Simulation summary

* bare Si(001)-2×1, band of the symmetric Si-H stretch of SiH3 bonded to Si (one mode per cell) at the reacting site after the step SiH4(g) → SiH3* + H* (at the two atoms of one dimer (bare Si and bare Si)), 2.4 nm² surface cell: rev-vdW-DF2 (remark: not checked against measurements; the product may have lower forms) surface-normal component of the infrared intensity per cell 13 km/mol
* Q³ α-cristobalite SiO2(101) surface (4.9 SiOH nm⁻²), band of the antisymmetric Zr-Cl stretch of Cl bonded to Zr (one mode per cell) at the reacting site after the step Hf-O-H* + ZrCl4 → Hf-O-ZrCl3* + HCl (earlier: HfCl4 binds at O-H and loses Cl as HCl, then H2O replaces the grafted group's Cl with OH, releasing HCl (three times)), 1.6 nm² surface cell: r2SCAN+rVV10 (remark: not checked against measurements; the product may have lower forms) surface-normal component of the infrared intensity per cell 46 km/mol
* H-terminated Ge(110) (apart from the reaction site), band of the bend of GeH bonded to three Ge (the higher in wavenumber of 2 such; one mode per cell) at the reacting site after the step GeH3* → GeH* + H2(g) (at two bonded surface atoms (Ge-GeH3 and Ge-H)), 1.4 nm² surface cell: rev-vdW-DF2 (remark: not checked against measurements; the product may have lower forms) surface-normal component of the infrared intensity per cell 0.0 km/mol
* β-Si3N4(10-10) surface terminated with 4.5 NH2 and 4.5 NH per nm², band of the scissor of NH2 bonded to Si (6 modes per cell), 1.3 nm² surface cell: PBEsol (remark: not checked against measurements; rough, from few k-points) sum of the two in-plane components of the infrared intensity per cell 34 km/mol